DFT results

Q: What does DFT (r2SCAN) give for La2UPuN4 (space group P2/m)?
A: The net magnetic moment μ is 0.00 μB/atom.

Task: estimate the r2SCAN+rVV10 result for hexagonal ordered NbTe₀.₅Se₁.₅ (space group #187).
Answer: net magnetic moment μ 0.28 μB/atom

Task: estimate the DFT (r2SCAN) result for K3TiF8 (space group Cmcm).
Answer: net magnetic moment μ 0.08 μB/atom

Q: What does r2SCAN+U give for MgTi2O4 (space group P1)?
A: The net magnetic moment μ is 0.07 μB/atom.